DFT results

crystal  space group  case  method  remark  result
V3CrSi8  C222  -  r2SCAN  -  volume 12.3 Å³/atom
TlLuF4  P3121  -  HSE06  -  volume 16.9 Å³/atom
monoclinic Na2CrMoS4  P2/c, monoclinic  -  HSE06  -  computed band gap 2.00 eV
tetragonal KNiO2  I-42d, tetragonal  -  r2SCAN  -  density 3.84 g/cm³; cohesive energy 3.95 eV/atom
spinel MgTi2O4  -  u: 4.3, j: 0.51, kelvin: 600  PBEsol+DMFT on the frontier bands at 600 K with U = 4.3 eV and J = 0.51 eV, paramagnetic  -  paramagnet's gap by DMFT on the frontier bands 0.0 eV; mass enhancement by DMFT on the frontier bands 2.5; electronic heat capacity coefficient γ by DMFT on the frontier bands, per formula unit 25.0 mJ/(mol K²); paramagnet's lasting local moment along one axis by DMFT on the frontier bands 0.5 μB; instantaneous local moment along one axis by DMFT on the frontier bands 1.01 μB
cubic MgMnCu4H  F-43m, cubic  -  r2SCAN  -  largest atomic moment 4.31 μB; magnetisation 0.57 T; size of the spin polarisation at Fermi level 1 %; lead of parallel spins over the best other order 70 meV per magnetic atom
NaHfON  P2/m  -  r2SCAN+rVV10  -  density 7.74 g/cm³; cohesive energy 6.07 eV/atom
cubic Rb3GdO3  P2_13, cubic  -  r2SCAN  the magnetic order is undecided  largest atomic moment 6.76 μB; magnetisation 0.54 T; lead of parallel spins over the best other order 0.0 meV per magnetic atom
tetragonal Nb2Ni7Si5  I4/mmm, tetragonal  -  r2SCAN  -  energy of formation -0.54 eV/atom
SiB2O5  I-4  -  HSE06  -  computed band gap 7.70 eV
monoclinic Zr5Nb3Cd2Al4  Pm, monoclinic  -  r2SCAN  -  energy of formation -0.31 eV/atom
triclinic Cs3Fe4S6  P-1, triclinic  -  r2SCAN  -  energy of formation -1.00 eV/atom
rhombohedral ZrH  R-3, rhombohedral  -  r2SCAN  -  net moment 0.00 μB/atom
orthorhombic AuTe2Cl  Cmcm, orthorhombic  -  r2SCAN+D4  -  density 6.97 g/cm³
orthorhombic Cs2FeO3  Cmcm, orthorhombic  -  r2SCAN+U  -  energy of formation -1.54 eV/atom
orthorhombic NiCoCl4  Imma, orthorhombic  -  r2SCAN+U  -  volume 20.9 Å³/atom